DFT results

formula & symmetry & system & functional & remark & result \\
\hline
V2O3(SeO4)2 & C2/c & V vacancy & r2SCAN with HSE06 band edges & - & no. of unpaired electrons for defect charge +3 2 \\
AlN/In₀.₂₅Al₀.₆₂₅Ga₀.₁₂₅N heterostructure (substrate: GaN(0001)) & - & - & HSE06+SOC & this method failed a lab check: barrier for holes & VBO (first layer − the second layer) -0.239 eV \\
Na₅O₅Pb & C2/m & - & r²SCAN & - & D_sw 647 meV Å²; exchange stiffness 1.7 pJ/m \\
Hf2FeRh & Fm-3m & - & r2SCAN+SOC & - & magnetic anisotropy constant K 0.44 MJ/m³; magnetic anisotropy ΔE 0.18 meV per magnetic atom \\
Ag₂Se₄SnSr & I222 & - & r2SCAN+rVV10 & - & Ag rms displacement from equilibrium along a, ⟨u_a²⟩^(1/2), at 298 K 0.142 Å; rms displacement of Ag along the b axis at 298 K 0.174 Å; 298 K rms displacement ⟨u_c²⟩^(1/2) of silver atoms 0.200 Å; Sr rms displacement from equilibrium along a, ⟨u_a²⟩^(1/2), at 298 K 0.158 Å; rms displacement of Sr along the b axis at 298 K 0.151 Å; 298 K rms displacement ⟨u_c²⟩^(1/2) of strontium atoms 0.117 Å \\
Br₈Fe₂Li & P1̄ & - & r2SCAN+U+rVV10 & - & m_e* at 3° from [110] 18 mₑ \\
P₂S₆Zn₂ & C2/m & - & r2SCAN+rVV10 & - & per-axis rms displacement of Zn atoms from equilibrium at 0 K 0.055 Å; per-axis rms displacement of P atoms from equilibrium at 0 K 0.046 Å; per-axis rms displacement of S atoms from equilibrium at 0 K 0.053 Å \\
fergusonite YNbO4 & C2/c & Fe on Nb's site, in the growth that favours it most & r2SCAN with HSE06 band edges & - & defect formation energy ΔH_D,q (q = +1, E_F = E_V) 0.46 eV; defect formation energy ΔH_D,q (q = 0, E_F = E_V) 1.80 eV; defect formation energy ΔH_D,q (q = -1, E_F = E_V) 3.90 eV; defect formation energy ΔH_D,q (q = -2, E_F = E_V) 6.08 eV; defect formation energy ΔH_D,q (q = -3, E_F = E_V) 10.86 eV \\
AuCaInMg & C2/m & - & r²SCAN & - & electric field gradient V_zz at Au 13.8 ×10²¹ V/m²; asymmetry parameter η of the Au EFG tensor 0.15; Au NQCC (absolute value) 183 MHz; highest-frequency Au NQR line 91.7 MHz \\
InIr₂Mo & P4/mmm & 193Ir nuclear gamma resonance (NGR) spectrum & r²SCAN & - & Mössbauer quadrupole splitting of iridium 1.93 mm/s; electric field gradient V_zz at Ir 12.5 ×10²¹ V/m²; asymmetry parameter η of the Ir EFG tensor 0.00 \\
AgLaSb₂ & P4/nmm & negative charge carriers (e⁻) & r2SCAN+SOC & The undoped crystal's own electrons and holes change the coefficient by 10 μV/K or more up to 10²¹ per cm³ at 300 K, up to 10²¹ at 600 K and up to 10²¹ at 900 K, and the second set's often at heavier doping and lower temperature too. Those values, of which some even have their sign reversed, hang on the overlap, and on giving electrons and holes the same relaxation time. r2SCAN can close a real gap & thermopower at 600 K for a doping level of 1e+18 cm⁻³ -28 μV/K; thermopower at 600 K for a doping level of 1e+19 cm⁻³ -28 μV/K; thermopower at 600 K for a doping level of 1e+20 cm⁻³ -25 μV/K; thermopower at 600 K for a doping level of 1e+21 cm⁻³ -4 μV/K \\
Br₁₂C₂RbY₆ & P1̄ & - & r2SCAN+rVV10 & - & E_hull 0.0 meV atom⁻¹; cohesive energy of the solid 4.76 eV/atom; mass density 4.35 g/cc \\
Ge8Te7Se & R3m & Te on Se's site, in the growth that favours it most & r2SCAN+rVV10 with HSE06 band edges & Its formation energy is below zero at every Fermi level, so either the crystal takes up this defect in bulk, or a competing phase that would limit it isn't listed & E_form (E_F at midgap) -0.11 eV \\
GeO₄V & I4̄ & at 300 K & r2SCAN+U & - & frequency below which phonons contribute 50% of κ_L in 100 nm grains 71 cm⁻¹; frequency below which phonons contribute 90% of κ_L in 100 nm grains 215 cm⁻¹ \\
MnN₂Na₂ & Ibam & - & r2SCAN+SOC & - & magnetic anisotropy constant K 0.029 MJ/m³; magnetic anisotropy ΔE 0.012 meV per magnetic atom \\
C₄H₁₄F₅N₂Sc & Ibam & negative charge carriers (e⁻) & HSE06+SOC & - & peak thermoelectric power factor per relaxation time at 300 K 26 ×10¹⁰ W/(m K² s); peak thermoelectric power factor per relaxation time at 600 K 38 ×10¹⁰ W/(m K² s); peak thermoelectric power factor per relaxation time at 900 K 43 ×10¹⁰ W/(m K² s) \\
rhombohedral AlLaO₃ & - & La-site Ca next to O-site N & HSE & - & (4+/3+) defect level above the top of the valence band 0.58 eV; (4+/3+) defect level below the bottom of the conduction band 4.88 eV; (3+/2+) defect level above the top of the valence band 1.40 eV; (3+/2+) defect level below the bottom of the conduction band 4.06 eV; (-/2-) defect level above the top of the valence band 2.18 eV; (-/2-) defect level below the bottom of the conduction band 3.28 eV \\
Fe₂InSc₆ & Immm & - & r²SCAN & - & Curie temperature T_C 385 K; mean-field ordering temperature 764 K; T_CW 759 K; magnon bandwidth W 359 meV \\
In5As3Se3 & Pmm2 & - & r2SCAN+rVV10 & - & Se rms displacement from equilibrium along a, ⟨u_a²⟩^(1/2), at 298 K 0.160 Å; rms displacement of Se along the b axis at 298 K 0.121 Å; 298 K rms displacement ⟨u_c²⟩^(1/2) of selenium atoms 0.128 Å \\
AlIr₂SbTa₂ & I4̄2d & 193Ir nuclear gamma resonance (NGR) spectrum & r²SCAN & - & Mössbauer quadrupole splitting of iridium -2.82 mm/s; electric field gradient V_zz at Ir -16.5 ×10²¹ V/m²; asymmetry parameter η of the Ir EFG tensor 0.82 \\
F₆OsRa & R3̄m & 189Os nuclear gamma resonance (NGR) spectrum & r²SCAN & - & e²qQ for Os -36.39 mm/s; electric field gradient V_zz at Os -51.1 ×10²¹ V/m²; asymmetry parameter η of the Os EFG tensor 0.00 \\
MnFe2Al3 & Pmmm & - & r²SCAN & - & partial DOS of Mn 3d states at E_F per eV and Mn atom 0.47; partial DOS of Fe 3d states at E_F per eV and Fe atom 0.58; partial DOS of Al 3p states at E_F per eV and Al atom 0.16 \\
AuBaZn₁₁ & C2/m & - & r²SCAN & - & electric field gradient V_zz at Au -3.96 ×10²¹ V/m²; asymmetry parameter η of the Au EFG tensor 0.05 \\
CsTeF6 & R-3m & - & r²SCAN & - & m_h* (ab plane) 17 mₑ; hole effective mass along [001] 6.7 mₑ \\
Zr6AuTe2 & P-62m & - & r²SCAN & - & electric field gradient V_zz at Au -7.59 ×10²¹ V/m²; asymmetry parameter η of the Au EFG tensor 0.00; Au NQCC (absolute value) 100 MHz; highest-frequency Au NQR line 50.2 MHz \\
1L-MoSSe (Se side down) contacted by Ga (010) & - & - & r2SCAN+rVV10 & - & sheet-induced vacuum level shift 0.785 eV \\
Au₂Cs₃KO & Immm & - & r²SCAN & - & Au NQCC (absolute value) 28.1 MHz; highest-frequency Au NQR line 15.0 MHz \\
Na₃VO₄·3H₂O & R3 & - & r²SCAN & - & per-axis rms displacement of Na atoms from equilibrium at 298 K 0.123 Å; per-axis rms displacement of V atoms from equilibrium at 298 K 0.084 Å; per-axis rms displacement of O atoms from equilibrium at 298 K 0.112 Å; per-axis rms displacement of H atoms from equilibrium at 298 K 0.156 Å \\
AsNaZn & P4/nmm & - & HSE06+SOC & - & intrinsic S at 600 K -526 μV/K; intrinsic S at 900 K -315 μV/K \\
Ag₄AuZn₃ & Pmm2 & 197Au nuclear gamma resonance (NGR) spectrum & r²SCAN & - & Mössbauer quadrupole splitting of gold 0.36 mm/s; electric field gradient V_zz at Au 3.34 ×10²¹ V/m²; asymmetry parameter η of the Au EFG tensor 0.39 \\
O₂₄P₆Ti₃W & R3 & at 300 K & r²SCAN & - & lattice thermal conductivity κ_L in the a direction 1.6 W/(m·K); b-direction phonon thermal conductivity k_ph 1.6 W/(m·K) \\
CaCoN₃ & C2/m & - & r²SCAN & - & per-axis rms displacement of Ca atoms from equilibrium at 298 K 0.098 Å; per-axis rms displacement of Co atoms from equilibrium at 298 K 0.102 Å; per-axis rms displacement of N atoms from equilibrium at 298 K 0.115 Å \\